DFT results

Formula; Symmetry; System; Functional; Remark; Result
one Ag atom inserted into an a-C:H network containing 36% hydrogen; -; charge 0 e, most stable site in each amorphous cell, cell-averaged; DFT-r2SCAN; "not checked against measurements; the glass is a bond-switching model; charge or spin leaves the guest in some cells"; "dissolution energy relative to bulk Ag 2.10 eV; solution energy referenced to the isolated Ag atom -0.78 eV"
zirconium boride; P6/mmm; Pd atom occupying a Zr lattice site; PBEsol on r2SCAN geometries; "not checked against measurements; may not be converged with the cell's size"; defect formation energy of dissolved Pd, chemical potentials fixed by bulk Pd and bulk Zr 5.09 eV
tantalum(III) nitride; P-6m2; Fe atom occupying a N lattice site; PBEsol on r2SCAN geometries; "not checked against measurements; may not be converged with the cell's size"; solution energy of Fe relative to bulk Fe and N2 9.05 eV
titanium disilicide; Fddd; Cd atom occupying a Ti lattice site; optB86b-vdW on r2SCAN geometries; not checked against measurements; defect formation energy of dissolved Cd, chemical potentials fixed by bulk Cd and bulk Ti 3.99 eV
TiTaN2; I41/amd; Fe atom occupying a Ti lattice site, alloy with an ordered atomic arrangement; PBEsol on r2SCAN geometries; not checked against measurements; defect formation energy of dissolved Fe, chemical potentials fixed by bulk Fe and bulk Ti 3.81 eV
niobium trialuminide; I4/mmm; Bi atom occupying a Nb lattice site; DFT-r2SCAN; not checked against measurements; defect formation energy of dissolved Bi, chemical potentials fixed by bulk Bi and bulk Nb 6.29 eV
molybdenum mononitride; Pnma; F at an interstitial site, lowest-energy site, F coordinated by 3 Mo and 4 N, host N atoms relaxed off their lattice sites, F supplied by HF releasing H2; r2SCAN+rVV10 on rescaled r2SCAN geometries; "not checked against measurements; the defect's cell may have distorted, which slightly raises its energy"; "solution energy E_sol excluding zero-point energy 4.33 eV; solution energy with zero-point vibrational energy (ZPVE) evaluated at the r2SCAN level 4.30 eV"
iridium(IV) oxide; P42/mnm; Re at an interstitial site; optB86b-vdW on r2SCAN geometries; "not checked against measurements; it pushes an atom of Ir off its site"; dissolution energy of Re, referenced to bulk Re 4.21 eV
Ru2Al3; I4/mmm; Si atom occupying an Al lattice site, most stable of the symmetry-inequivalent sites, chemical-potential limits from the pure elements or the onset of spontaneous vacancies, other compounds neglected; DFT-r2SCAN; not checked against measurements; "Si impurity formation energy in the Ru-rich limit, referenced to bulk Si -1.45 eV; Si impurity formation energy in the Al-rich limit, referenced to bulk Si -0.18 eV"
trimolybdenum silicide; Pm-3n; He at an interstitial site, lowest-energy site, relative to He gas; RPBE on rescaled r2SCAN geometries; not checked against measurements; "solution energy E_sol excluding zero-point energy 5.60 eV; solution energy with zero-point vibrational energy (ZPVE) evaluated at the r2SCAN level 5.70 eV"
Ta2C; P-3m1; interstitial Nb; PBEsol on r2SCAN geometries; "not checked against measurements; a lower, disordered structure isn't counted"; dissolution energy of Nb, referenced to bulk Nb 7.86 eV
Ir atom inserted into amorphous HfAl2O5; -; charge +1, Fermi level at the gap centre, ⟨lowest-energy site⟩ averaged over the simulation cells; r2SCAN+rVV10 on r2SCAN geometries; "not checked against measurements; a learned potential made the glass; the glass settled further in some cells"; "dissolution energy relative to bulk Ir 2.58 eV; solution energy referenced to the isolated Ir atom -4.99 eV"
SiOₓ glass (x = 1.5, simulated as Si44O66); -; one triplet O2 molecule, most favorable site in one cell, center to nearest glass atom 2.82 Å before insertion, shortest contact after insertion 2.83 Å for O–O; r2SCAN+rVV10; "not checked against measurements; the glass is a bond-switching model; the search can miss sites where the gas takes an electron or reacts"; "gas insertion energy E_ins (w.r.t. the free gas, negative for binding) -0.32 eV; zero-point correction to the dissolution energy 0.03 eV"
vitreous Sc2O3; -; one N2 molecule, most stable location in one simulation box, center-to-nearest-atom distance in undisturbed glass: 2.39 Å, shortest contact: N···Sc 2.44 Å; rev-vdW-DF2 on r2SCAN+rVV10 geometries; "not checked against measurements; a learned potential made the glass; for the intact gas, which may also react with the glass"; gas insertion energy E_ins (w.r.t. the free gas, negative for binding) 1.15 eV
TiAlN2; I41/amd; In on N's site, an ordered alloy; PBEsol on r2SCAN geometries; not checked against measurements; solution energy of In relative to bulk In and N2 13.37 eV
Be atom inserted into amorphous W39Si23N38; -; initially placed in the largest voids and relaxed, averaged over sites; PBEsol on r2SCAN geometries; "not checked against measurements; a learned potential made the glass; the glass settled further at some sites"; dissolution energy relative to bulk Be -0.89 eV
Ru atom inserted into amorphous TiSi2O6; -; charge -1, Fermi level at the gap centre, ⟨lowest-energy site⟩ averaged over the simulation cells; DD-PBE0 on r2SCAN geometries; "not checked against measurements; a learned potential made the glass"; solution energy referenced to the isolated Ru atom 0.51 eV
tantalum heminitride; P-31m; Ir atom occupying a N lattice site, lowest-energy inequivalent site; PBEsol on r2SCAN geometries; not checked against measurements; solution energy of Ir relative to bulk Ir and N2 7.50 eV
hafnium metal; P63/mmc; substitutional vanadium; DFT-r2SCAN; not checked against measurements; dissolution energy of V, referenced to bulk V 0.76 eV
Nb4N3; I4/mmm; Li atom occupying a Nb lattice site, lowest-energy inequivalent site; RPBE on r2SCAN geometries; not checked against measurements; defect formation energy of dissolved Li, chemical potentials fixed by bulk Li and bulk Nb 0.00 eV
titanium carbosilicide; P63/mmc; Cd atom occupying a Ti lattice site, lowest-energy inequivalent site; PBEsol on r2SCAN geometries; not checked against measurements; defect formation energy of dissolved Cd, chemical potentials fixed by bulk Cd and bulk Ti 4.66 eV
dinickel silicide; Pnma; Li atom occupying a Si lattice site; PBEsol on r2SCAN geometries; not checked against measurements; defect formation energy of dissolved Li, chemical potentials fixed by bulk Li and bulk Si 1.16 eV
Ir atom inserted into amorphous Y2Si2O7; -; charge 0 e, most stable site in each amorphous cell, cell-averaged; DFT-r2SCAN; "not checked against measurements; a learned potential made the glass; the glass settled further in some cells"; "dissolution energy relative to bulk Ir 3.95 eV; solution energy referenced to the isolated Ir atom -3.15 eV"
tungsten silicide; I4/mmm; Y atom occupying a W lattice site, rich limits from the elemental reference phases or the onset of spontaneous vacancy formation, neglecting secondary compound phases; PBEsol on r2SCAN geometries; "not checked against measurements; may not be converged with the cell's size"; "Y impurity formation energy in the W-rich limit, referenced to bulk Y 2.54 eV; Y impurity formation energy in the Si-rich limit, referenced to bulk Y 1.21 eV"